bare CoSi2(111), ending in a Si-Co-Si trilayer, reaction RuO4 → RuO3* + O* (with further changes of bonds), 1.10 nm² cell, gas at 10 Pa by transition-state theory on r2SCAN+rVV10 (remark: this method missed its lab check on sticking probabilities; a higher saddle may lie on the way; a structure isn't fully relaxed; other bonds change too) -> log10(k_rev/s⁻¹) at 250 °C 2.0, base-10 logarithm of the reactive sticking coefficient, 250 °C 0.0
a-HfO₂ surface covered with fluorine at 6.7 atoms/nm², reaction MoCl5 → MoCl4* + Cl*, lateral cell area 1.19 nm², under 10 Pa of gas by transition-state theory on HSE06-D3(BJ)//r2SCAN+rVV10 (remark: r2SCAN+rVV10 missed its lab check on sticking probabilities; a lower path may exist; one patch of a glass that a learned potential made; the slab has a lower form) -> log10(k_rev/s⁻¹) at 250 °C 6.8, log₁₀ of the forward reaction rate per surface site (s⁻¹) at 250 °C, back reaction ignored 4.1
bare TiSi₂ (C54) (001), reaction C4H9S* → C4H9* + S* at a full inhibitor layer of butanethiol (bound by BuSH → C4H9S* + H*; 5.1 per nm²), lateral cell area: 1.57 nm² by transition-state theory on optB88-vdW//r2SCAN+rVV10 (remark: r2SCAN+rVV10 missed its lab check on layers' densities and losses; the products may lie far above their lowest places; the slab has a lower form; with estimated vibrations) -> log10(k_rev/s⁻¹) at 250 °C 9.0
pristine Ru(0001), reaction C3H8N* + H2O → NMe3 + OH* at a full inhibitor layer of trimethylamine (bound by NMe3 → C3H8N* + ½ H2; 3.2 per nm²), lateral cell area 1.57 nm², under 10 Pa of gas by transition-state theory on rev-vdW-DF2//r2SCAN+rVV10 (remark: r2SCAN+rVV10 missed its lab check on layers' densities and losses) -> log10(k_rev/s⁻¹) at 250 °C 5.8, Arrhenius activation energy for product desorption into the gas phase at 250 °C 0.65 eV, log10(k_des/s⁻¹) of the gaseous product at 250 °C 11.2, base-10 logarithm of the reactive sticking coefficient, 250 °C -7.8
bare TiN(100), reaction Ru(tmm)(CO)3 → Ru(tmm)(CO)2* + CO* (Ru(tmm)(CO)3 = tricarbonyl(trimethylenemethane)ruthenium) at a full inhibitor layer of diethyl disulfide (bound by Et2S2 → 2 C2H5S*; 2.8 per nm²), 1.78 nm² cell, gas at 10 Pa by transition-state theory on rev-vdW-DF2//r2SCAN+rVV10 (remark: not checked against measurements; with estimated vibrations) -> log10(k_rev/s⁻¹) at 250 °C -0.6
bare Cu(111), reaction [C5H9O2]* + HfCl4 → Cl* + [C5H9O2]HfCl3* at a full inhibitor layer of pivalic acid (bound by tBuCOOH → C5H9O2* + ½ H2; 3.4 per nm²), 1.48 nm² cell, gas at 10 Pa by transition-state theory on optB88-vdW//r2SCAN+rVV10 (remark: not checked against measurements; a chelated product may be lower; a product has no bond to the surface, and might desorb; from a constrained structure, not a true saddle; the top may be a constrained point on the way into the layer; with estimated vibrations) -> log10(k_rev/s⁻¹) at 250 °C 1.5
NiSi(010) without adsorbates, in the Pnma convention that takes b as the shortest axis, reaction Ru(tmm)(CO)3 → Ru(tmm)(CO)2* + CO* (Ru(tmm)(CO)3 = tricarbonyl(trimethylenemethane)ruthenium) at a full inhibitor layer of aniline (bound by aniline → C6H6N* + H*; 2.7 per nm²), less one molecule per cell,, lateral cell area 1.13 nm², under 10 Pa of gas by transition-state theory on optB88-vdW//r2SCAN+rVV10 (remark: not checked against measurements; from a constrained structure, not a true saddle; the slab has a lower form; the top may be a constrained point on the way into the layer; with estimated vibrations) -> log10(k_rev/s⁻¹) at 250 °C 1.6
hydroxylated hexagonal La2O3(0001), with 10.0 OH per nm², reaction MoF6 → MoF5* + F*, 1.20 nm² cell, gas at 10 Pa by transition-state theory on HSE06-D3(BJ)//r2SCAN+rVV10 (remark: r2SCAN+rVV10 missed its lab check on sticking probabilities; other bonds change too; the slab has a lower form; the surface has many forms, and lower ones may exist) -> log10(k_rev/s⁻¹) at 250 °C 4.3